First-principles data

We ran HSE06+BSE on MgHfO3 (magnesium hafnate) [R3c, rhombohedral] and found that its binding energy of the lowest direct exciton is 0.815 eV, its energy of the lowest bright exciton is 6.171 eV and its refractive index at 589 nm with excitons is 2.051.
When hafnium tin oxide (Hf3SnO8) [P-43m, cubic] is calculated with HSE06+BSE, the binding energy of the lowest direct exciton is 0.523 eV, the energy of the lowest bright exciton is 5.349 eV and the refractive index at 589 nm with excitons is 2.176.
We ran HSE06+BSE on SrWO4 (strontium tungstate) [P2/c, monoclinic] and found that its binding energy of the lowest direct exciton is 1.616 eV, its energy of the lowest bright exciton is 3.553 eV and its refractive index at 589 nm with excitons is 2.043. Measurements on SrWO4 (I41/a) find a refractive index of 1.8618 (at 589 nm, in the basal plane).
We ran HSE06+BSE on strontium thorium bromide (SrThBr6) [R-3, rhombohedral] (under biaxial strain of +2% in the (0001) plane, other dimensions fixed) (remark: doubtful) and found that its binding energy of the lowest direct exciton is 1.696 eV, its energy of the lowest bright exciton is 3.960 eV and its refractive index at 589 nm with excitons is 1.940.
We ran HSE06+BSE on barium scandium tantalum oxide (Ba2ScTaO6) [Fm-3m, cubic] (lattice parameters set to Ba2FeTaO6 values) and found that its binding energy of the lowest direct exciton is 0.583 eV and its refractive index at 589 nm with excitons is 2.201.
We ran HSE06+BSE on orthorhombic SiS2 [Ibam] and found that its binding energy of the lowest direct exciton is 0.966 eV and its refractive index at 589 nm with excitons is 2.231.
We ran HSE06+BSE on CsH2I [Pmmn, orthorhombic] and found that its binding energy of the lowest direct exciton is 1.035 eV, its energy of the lowest bright exciton is 4.457 eV and its refractive index at 589 nm with excitons is 1.871.
We ran HSE06+BSE on cubic manganese hexafluorozirconate ((001) biaxial strain, ε = +1%) and found that its binding energy of the lowest direct exciton is 1.856 eV and its refractive index at 589 nm with excitons is 1.438.